| Compound | Space group | System | Theory | Remark | Result |
|---|---|---|---|---|---|
| bare Cu(111) | - | C atom (bonded to 2 H, N and C; one of 2 alike) of intact adsorbed trimethyl(pyrrolidino)silane, coverage 0.67 per nm² | r2SCAN ΔSCF on r2SCAN+rVV10 geometries | its lab check passed, but had no case like this | EB(C 1s) (EF = 0, calibrated to one experimental line) 285.41 eV |
| amorphous SiO2 surface with 1.4 free OH/nm² | - | etch step (*O)3SiF + HF(g) + NH3(g) → (*O)2SiF2 + *OH + NH3(g) (HF breaking the Si-O back bond, with NH3 as the proton's relay), site: Si, initial bonds: F 1.58 Å, O 1.62 Å, O 1.64 Å, O 1.66 Å, bond broken: 1.66 Å, cell area: 1.45 nm² | HSE06-D3(BJ)//r2SCAN+rVV10 | one patch of a glass that a learned potential made; one site of one small amorphous model; other bonds change too; the surface is metastable, as it has a lower form | calculated thin-slab band gap including surface states after the reaction step and removal of any gaseous product 6.85 eV; highest occupied eigenvalue of the reacted slab, referenced to the vacuum level, with no gas-phase products present -8.60 eV; vacuum-aligned lowest unoccupied level of the product slab, free of gaseous products -1.75 eV |
| gas-phase reaction Ru(cyclo[CHCHCHCHN])(EtCp) + C6H5OH → Ru(OC6H5)(cyclo[CHCHCHCHN]) + EtCpH | - | second reactant: a molecular model of a phenolic hydroxyl; surface modeled: an oxidised carbon mask, or a resist; EtCpH: 1-ethylcyclopentadiene | transition-state theory with Eckart tunneling on r2SCAN-D4//ωB97X-D3(BJ) | not checked against measurements; part of the path wasn't followed, so the barrier may be higher | log10 of the high-pressure-limit rate constant (cm³ molecule⁻¹ s⁻¹) at 100 °C -38.9; log10 of the high-pressure-limit rate constant (cm³ molecule⁻¹ s⁻¹) at 200 °C -33.1; log10 of the high-pressure-limit rate constant (cm³ molecule⁻¹ s⁻¹) at 300 °C -30.0; log10 of the high-pressure-limit rate constant (cm³ molecule⁻¹ s⁻¹) at 400 °C -27.8 |
| hydroxylated monoclinic HfO2(-111), with 2.3 terminal OH and 2.3 bridging OH per nm² | - | surface O atom (bonded to 2 Hf, and to Ga of the adsorbate; 0.7 Å below the adsorbate-free surface's top heavy atom) beside the adsorbed product of the step O-H* + GaEt3 → O-GaEt2* + C2H6, coverage 0.76 per nm² | r2SCAN on r2SCAN+rVV10 geometries | the product may have lower forms | net Bader charge of the oxygen atom in the ground state -1.30 e; atoms-in-molecules (AIM) charge on O with the core vacancy present and its charge counted -0.79 e |
| TaCl5 on GaN(0001) where each top Ga atom carries either OH (three in four) or H2O (one in four) | - | molecular adsorption, coverage 0.95 nm⁻² | r2SCAN+rVV10 | the slab has an unscreened polarization field; the surface is metastable, as it has a lower form; a bond of the surface opens | adsorbate net charge from Bader analysis -0.24 e; ΔE_vac on adsorption 1.83 eV |
| amorphous In-Zn mixed oxide with a molar In-to-Zn ratio of 1:5 | - | O atom (neighbours Zn at 1.89 Å (which has 3 O), Zn at 1.89 Å (4 O), Zn at 1.90 Å (4 O); 3.46 Å from the defect) at an O vacancy with one H 2.2 Å away (charge -1; as H on metal; the missing O was bonded to 4 Zn; the metals nearest to the vacant site are Zn at 1.6 Å, Zn at 1.6 Å, Zn at 1.9 Å, Zn at 2.3 Å and Zn at 3.4 Å) | r²SCAN | such values missed their lab check; a learned potential made the glass; it may ionize in a larger cell; metals trap two of the electrons, and in HSE06 such forms are almost never as stable as charge +1 | ¹⁷O C_Q 4.26 MHz; asymmetry ηQ of the quadrupole coupling tensor 0.34 |
| polar Pca2₁ phase of Hf0.5Zr0.5O2 doped with N on 3.12% of anion sites and compensated by vacancies on 1.56% of O sites | - | (111) film with εxx = εyy = 0% in the film plane, one quasirandom Hf16Zr16O61N2 supercell, monodomain, index 1 for the long axis, index 3 for the polarization direction relative to fluorite | PBEsol | not checked against measurements | elastic modulus C11 375 GPa; elastic modulus C22 381 GPa; elastic modulus C33 384 GPa; elastic modulus C23 131 GPa; elastic modulus C13 117 GPa; elastic modulus C12 149 GPa |
| C on Si's site near the interface of Al2O3 on 4H-SiC(0001) | - | 3.4 Å into the 4H-SiC from interface 1, the Si face, (0001), of 4H-SiC against Al2O3, at a site bonded to 4 C | HSE06 | one site in one model | net spin polarization N↑ − N↓ in charge state -2 0.00 μB; nearest-neighbor distance of the C atom, to C, charge state -2 1.600 Å; IAO charge on the carbon atom (q = -2) -0.25 e |
| Au_i in amorphous La2O3 | - | +1 charge state, average over supercells | r2SCAN+rVV10 on r2SCAN geometries | not checked against measurements; a learned potential made the glass | barrier for 10 Å migration out of its deepest site 2.81 eV |
| In2O3 (amorphous) | - | In atom (bonded to 5 O; to 4 O without the defect; 2.87 Å from the defect) at interstitial H (charge -1; as a hydroxyl; nearest metals In at 2.5 Å, In at 2.7 Å, In at 2.8 Å, In at 2.9 Å and In at 2.9 Å) | HSE06 on r2SCAN geometries | such values missed their lab check, which had only other elements; a learned potential made the glass; it may ionize in a larger cell; metals trap two of the electrons, and in HSE06 such forms are almost never as stable as charge +1; includes a lasting rearrangement of the glass | C_Q(¹¹⁵In) 348 MHz |
| Pt at the coincidence interface of Ru(0001) with bcc Ta(110) | - | one solute atom per 0.76 nm², matched at 6:5 surface cells, rotated by 19.5°, Ta strained by 0.2% and -1.8% | r²SCAN | this method missed its lab check; an idealized interface, with no sites tried inside the Ta; the conductor would break within itself first | Rice-Wang strengthening energy per solute atom (positive = strengthening, negative = embrittling), solute remaining on the Ta surface -1.03 eV; change in work of separation per unit area (solute on the Ta fracture surface) -0.22 J m⁻² |
| amorphous In-Ga-Zn oxide (In:Ga:Zn = 4:1:1) | - | O atom (bonded to 4 In; 3.75 Å from the defect) at interstitial H (charge +1; as a hydroxyl; nearest metals Ga at 2.6 Å, In at 2.6 Å, In at 2.8 Å, In at 3.0 Å and In at 3.3 Å) | r²SCAN | such values missed their lab check; a learned potential made the glass; the structure isn't a minimum in HSE06; includes a lasting rearrangement of the glass | ¹⁷O C_Q -3.23 MHz; asymmetry ηQ of the quadrupole coupling tensor 0.05 |
| SiN(CH3)2(ads) + H(ads) → HN(CH3)2(ads) + Si(ads) on Si-terminated HfSi(210) (axes b < c < a) | - | - | optB88-vdW//rev-vdW-DF2 | not checked against measurements | reaction energy for separately adsorbed reactants and products -0.04 eV |
| alpha-quartz GeO2 | - | hafnium–hafnium defect pair (Hf_Ge–Hf_Ge), charge +1, spin 1/2, about C1 symmetry, nucleus: O with 2 Hf at 2.09 to 2.13 Å, with the most spin | r2SCAN on HSE06 geometries | a lower, rearranged state exists; in a test radical the isotropic part was over 25% off the all-electron value | ¹⁷O Fermi contact term -90.5 MHz; anisotropic ¹⁷O hyperfine coupling constant b (A∥ = a + 2b) -117 MHz |
| the reaction Ir(EtCp)(cod)* → Ir(cyclo[C(CHCH3)CHCHCHCH])(cod)* + H* on Ir(111) | - | cod: 1,5-cyclooctadiene | harmonic transition-state theory on rev-vdW-DF2 | this method missed its lab check on barriers; an adsorbate's ring lies on the surface, and has nearly left its metal | log10 of the backward rate constant in site⁻¹ s⁻¹ at 300 °C and unit coverages -15.6 |
| amorphous In-Ga mixed oxide with a molar In-to-Ga ratio of 3:1 | - | O atom (bonded to 3 In and 1 Ga; 3.86 Å from the defect) at an O vacancy (charge +2; the missing O was bonded to 2 In and 1 Ga; nearest metals Ga at 2.1 Å, In at 2.5 Å, In at 2.7 Å, In at 3.1 Å and In at 3.2 Å) | HSE06 on r2SCAN geometries | such values missed their lab check; a learned potential made the glass; the sign means little, as η is near 1 | ¹⁷O C_Q 2.68 MHz |
| gas-phase abstraction Rh(EtCp)(cod) + H → Rh(cyclo[C(CH2CH2)CHCHCHCH])(cod) + H2 | - | cod: 1,5-cyclooctadiene | PBE0-D3(BJ)//ωB97X-D3(BJ) | the same calculation in ωB97M-V missed its lab check on transition metals' reaction enthalpies | ΔH of reaction at 298 K -6.3 kJ/mol |
| a-InGaZnO (In:Ga:Zn = 2:1:3) | - | Zn atom (bonded to 4 O; 2.55 Å from the defect) at an O vacancy (charge +2; the missing O was bonded to 2 In and 2 Zn; nearest metals In at 2.4 Å, In at 2.4 Å, Zn at 2.6 Å, Zn at 3.4 Å and Zn at 3.5 Å) | HSE06 on r2SCAN geometries | such values missed their lab check; a learned potential made the glass | ⁶⁷Zn quadrupole coupling constant (C_Q) 27.6 MHz |
| interstitial C in a stack of amorphous Al2O3 between Ru(0001) electrodes | - | 1.1 Å from the electrode's outer plane at interface 1, 10.5×10¹³ per cm² | r²SCAN | one site in one model; only its sign was checked against measurements | electron Schottky barrier shift (positive if the effective work function rises) 0.05 eV |
| TiN | Fm-3m | randomly placed Mo atoms on Ti sites, 2.9 per 100 lattice sites, or 6% of the Ti sites, atoms at rest, averaged over directions | r2SCAN + Kubo-Greenwood on PBEsol geometries | - | residual resistivity ρ0 20.2 μΩ-cm; residual resistivity per unit defect concentration 7.0 μΩ cm per % of sites |
| w-AlN | - | silicon–titanium defect pair (Si_Al–Ti_Al), energetically preferred configuration in each charge state | HSE06 | not checked against measurements | V_rel (q = -1, EF = VBM) 5.4 Å^3; relaxation volume ΔV_rel of the -1 charge state, Fermi energy at the conduction band edge -1.6 Å^3; dΔE_f/dε for (001) in-plane biaxial strain (positive in tension), q = -1, εF = 0 at the VBM -274 meV/%; dE_f/dε for uniaxial stress ∥ [100] (ε > 0 in tension, q = -1, EF = E_VBM, min. over orientations) -111 meV/%; maximum strain derivative of the defect formation energy over orientations, uniaxial tension along [100], charge state -1, Fermi level at the VBM -80 meV/% |
| 4H-SiC | P63mc | magnesium–phosphorus defect pair (Mg_Si–P_Si), 4H polytype, charge +1, spin 1, on the quasi-cubic site of Si and the quasi-cubic site of Si, about C1 symmetry, nucleus: Si with 4 C at 1.85 to 1.89 Å, 3.77 Å from the atom with the most spin | DD-PBE0 on HSE06 geometries | - | site spin magnetisation (Voronoi-cell integration) 0.001 electrons |
| 6-layer WSe2 slab with layer registry AbA BcB CaC AbA CaC AbA, anions in capitals | - | stacking written from the bottom layer up, anion sites capitalized | optB86b-vdW | not checked against measurements | average electrostatic potential at the atoms of layer 2 relative to those of layer 1 (layers numbered from the bottom) -41.0 mV; average electrostatic potential at the atoms of layer 3 relative to those of layer 2 (layers numbered from the bottom) -50.6 mV; average electrostatic potential at the atoms of layer 4 relative to those of layer 3 (layers numbered from the bottom) -48.7 mV; average electrostatic potential at the atoms of layer 5 relative to those of layer 4 (layers numbered from the bottom) 47.5 mV; average electrostatic potential at the atoms of layer 6 relative to those of layer 5 (layers numbered from the bottom) -57.2 mV |
| Al2SbAs | P-4m2 | Co on Al's site, an ordered alloy | HSE06 | - | dNN(Co–As) at q = 0 2.44 Å; displacement of Co from the lattice site in charge state 0 0.09 Å; dNN(Co–As) at q = -1 2.46 Å; displacement of Co from the lattice site in charge state -1 0.05 Å |